NH4NaMnP2O7·3H2O (Cc, No. 9) by r²SCAN+SOC -> magnetic anisotropy constant 0.0033 MJ/m³, magnetic anisotropy energy 0.0046 meV per magnetic atom
CoTiTe2 (Cmce, No. 64) by r²SCAN+SOC -> magnetic anisotropy constant 1.37 MJ/m³, magnetic anisotropy energy 0.78 meV per magnetic atom
Fe2Co5 (C2/m, No. 12) by r²SCAN+SOC -> magnetic anisotropy constant 0.11 MJ/m³, magnetic anisotropy energy 0.0078 meV per magnetic atom, magnetic anisotropy field 0.12 T, magnetic hardness parameter 0.17, bound on the energy product 210 kJ/m³
TiFeAs (P-62m, No. 189) by r²SCAN+SOC -> magnetic anisotropy constant -0.23 MJ/m³, magnetic anisotropy energy -0.061 meV per magnetic atom
Y3Co2Ni (P4/mmm, No. 123) by r²SCAN+SOC -> magnetic anisotropy constant -0.11 MJ/m³, magnetic anisotropy energy -0.041 meV per magnetic atom
ScMnFeB2 (I-4m2) by r²SCAN+SOC -> magnetic anisotropy constant 0.83 MJ/m³, magnetic anisotropy energy 0.14 meV per magnetic atom
CoPt12Ga3 (P4/mmm, No. 123) by r²SCAN+SOC -> magnetic anisotropy constant 0.25 MJ/m³, magnetic anisotropy energy 0.37 meV per magnetic atom
Fr3VCl6·4H2O (Immm, No. 71) by r²SCAN+SOC -> magnetic anisotropy constant 0.0004 MJ/m³, magnetic anisotropy energy 0.0011 meV per magnetic atom
GdCoTeO6 (P-31c, No. 163) by r²SCAN+SOC -> magnetic anisotropy constant -0.069 MJ/m³, magnetic anisotropy energy -0.047 meV per magnetic atom
BaCo12B6 (R-3m, No. 166) by r²SCAN+SOC -> magnetic anisotropy constant 0.77 MJ/m³, magnetic anisotropy energy 0.078 meV per magnetic atom, magnetic anisotropy field 3.2 T, magnetic hardness parameter 1.63, bound on the energy product 73 kJ/m³
ZrMn4B2 (Cmmm, No. 65) by r²SCAN+SOC -> magnetic anisotropy constant 0.13 MJ/m³, magnetic anisotropy energy 0.017 meV per magnetic atom
Fe2NiGe2 (Pmma, No. 51) by r²SCAN+SOC -> magnetic anisotropy constant 0.38 MJ/m³, magnetic anisotropy energy 0.078 meV per magnetic atom
Mn3Pd12Pt (P4/mmm) by r²SCAN+SOC -> magnetic anisotropy constant -0.14 MJ/m³, magnetic anisotropy energy -0.071 meV per magnetic atom
TaMoMn4 (F-43m) by r²SCAN+SOC -> magnetic anisotropy constant 3.33 MJ/m³, magnetic anisotropy energy 0.44 meV per magnetic atom
BaFeAgP (P4/nmm, No. 129) by r²SCAN+SOC -> magnetic anisotropy constant 0.25 MJ/m³, magnetic anisotropy energy 0.14 meV per magnetic atom
MnCoSi2 (P21, No. 4) by r²SCAN+SOC -> magnetic anisotropy constant 0.29 MJ/m³, magnetic anisotropy energy 0.080 meV per magnetic atom, magnetic anisotropy field 1.3 T, magnetic hardness parameter 1.12, bound on the energy product 58 kJ/m³
Mn4CoPt15 (P4/mmm, No. 123) by r²SCAN+SOC -> magnetic anisotropy constant 0.43 MJ/m³, magnetic anisotropy energy 0.16 meV per magnetic atom, magnetic anisotropy field 1.3 T, magnetic hardness parameter 0.86, bound on the energy product 146 kJ/m³
Ti5Mn4Au (P4/mmm, No. 123) by r²SCAN+SOC -> magnetic anisotropy constant -0.019 MJ/m³, magnetic anisotropy energy -0.0042 meV per magnetic atom
CrFeRh (P-6m2, No. 187) by r²SCAN+SOC -> magnetic anisotropy constant -0.81 MJ/m³, magnetic anisotropy energy -0.099 meV per magnetic atom
V3Ni4Si4 (Immm) by r²SCAN+SOC -> magnetic anisotropy constant 0.092 MJ/m³, magnetic anisotropy energy 0.026 meV per magnetic atom
Mn2Fe3 (P4/mmm, No. 123) by r²SCAN+SOC -> magnetic anisotropy constant -2.10 MJ/m³, magnetic anisotropy energy -0.17 meV per magnetic atom
Co3Al (P4/mmm, No. 123) by r²SCAN+SOC -> magnetic anisotropy constant -0.77 MJ/m³, magnetic anisotropy energy -0.073 meV per magnetic atom
CoCr(BO3)2 (R-3, No. 148) by r²SCAN+SOC -> magnetic anisotropy constant 0.44 MJ/m³, magnetic anisotropy energy 0.23 meV per magnetic atom
AgFeO2 (C2/c, No. 15) by r²SCAN+SOC -> magnetic anisotropy constant 0.13 MJ/m³, magnetic anisotropy energy 0.041 meV per magnetic atom
V5Fe (Cmmm, No. 65) by r²SCAN+SOC -> magnetic anisotropy constant 0.089 MJ/m³, magnetic anisotropy energy 0.021 meV per magnetic atom
CrF3 (P4/mbm) by r²SCAN+SOC -> magnetic anisotropy constant 0.015 MJ/m³, magnetic anisotropy energy 0.0050 meV per magnetic atom
Y2CoIr (Fm-3m) by r²SCAN+SOC -> magnetic anisotropy constant -18.6 MJ/m³, magnetic anisotropy energy -9.2 meV per magnetic atom
Fe3NiN (Cmcm, No. 63) by r²SCAN+SOC -> magnetic anisotropy constant 0.21 MJ/m³, magnetic anisotropy energy 0.018 meV per magnetic atom, magnetic anisotropy field 0.27 T, magnetic hardness parameter 0.26, bound on the energy product 372 kJ/m³
Fe2Pd9Cu (P4/mmm) by r²SCAN+SOC -> magnetic anisotropy constant -0.28 MJ/m³, magnetic anisotropy energy -0.15 meV per magnetic atom
La3Ni2Pt7 (R-3m, No. 166) by r²SCAN+SOC -> magnetic anisotropy constant -0.097 MJ/m³, magnetic anisotropy energy -0.067 meV per magnetic atom
Ni6Rh5Cu (Cmmm, No. 65) by r²SCAN+SOC -> magnetic anisotropy constant 1.92 MJ/m³, magnetic anisotropy energy 0.16 meV per magnetic atom, magnetic anisotropy field 6.0 T, magnetic hardness parameter 1.94, bound on the energy product 127 kJ/m³
Nb3Mn4Al (P4/mmm, No. 123) by r²SCAN+SOC -> magnetic anisotropy constant -0.32 MJ/m³, magnetic anisotropy energy -0.12 meV per magnetic atom